1. rhombohedral KNO₃ (R32, No. 155): r2SCAN meta-GGA energy of formation -1.04 eV per atom [observed: KNO3 (Pnma): formation enthalpy -492.5 kJ/mol (298 K)]
2. tetragonal BaCa₂Y (P4/mmm, No. 123): MACE-MPA-0 (machine-learned potential) (remark: doubtful: it relaxed to a cell whose proportions differ from the given one's by over 8%) lowest optical phonon at the zone centre (negative if imaginary) 51.46 cm⁻¹